First-principles data

* cubic ZnS (F-43m) with Ga on 3.12% of the Zn sites (8.0×10²⁰ cm⁻³), periodic array of neutral dopants, at the undoped r2SCAN lattice, no spin-orbit coupling: LAK on r2SCAN geometries (remark: not checked against measurements) calculated undoped host band gap 3.193 eV, energy separation of filled and empty bands in the doped crystal at the calculated k-points 0.299 eV
* zinc blende GaP, substitutional Sb impurity at the Ga site (SbGa), net spin 1 μB at charge +1 and 0 μB at charge 0: DD-r2SCAN (remark: such values missed their lab check) spectral width of the emission at T = 0 K (e⁻ capture, initial q = +1) 0.12 eV, FWHM at 0 K of the luminescence from hole capture by a centre of charge 0 0.16 eV
* α-Al$_{2}$O$_{3}$ (No. 167), pair made of a Cu interstitial defect and a substitutional C impurity at the O site (Cu$_\text{i}$–C$_\text{O}$), charge +1, spin 1, about C1 symmetry, nucleus: Al with 5 O at 1.83 to 2.03 Å and 1 C at 2.11 Å, 2.11 Å from the atom with the most spin: PBEsol on HSE06 geometries e²qQ/h of ²⁷Al -4.37 MHz, spin-up minus spin-down electron count in the atom's Voronoi cell 0.057 electrons
* the reaction Co(iPr-dad)2* → Co(CH3CH(CH3)NCHCNCH(CH3)CH3)(iPr-dad)* + H* on Si-terminated CoSi2(111) precovered with 4.0 CH3 per nm², 1.49 nm² cell, iPr-dad: 1,4-diisopropyl-1,4-diazabutadiene: rev-vdW-DF2 (remark: this method missed its lab check on clean surfaces' barriers; the layer rearranges into a higher form than its reference, and a lower one may exist) intrinsic activation energy of the surface step, from the adsorbed reactant 0.68 eV, transition-state energy relative to that on the clean surface, both referenced to the gas phase 0.37 eV